We ran band alignment in G0W0 (on r2SCAN's bands) on the Tl2TiTeO6(0001) surface in R3 and found that its ionization energy (G0W0) is 5.89 eV and its EA (G0W0, most stable surface) is 2.93 eV.